{"compound": "CH3CH2I(ad) → CH2CH2I(ad) + H(ad) on Mo(110) with toluene precoverage 1.1 nm⁻²", "system": "supercell area of 1.75 nm²", "method": "rev-vdW-DF2", "remark": "not checked against measurements; an adsorbed state may be short-lived", "ΔE_rxn (species adsorbed separately) [eV]": 0.14}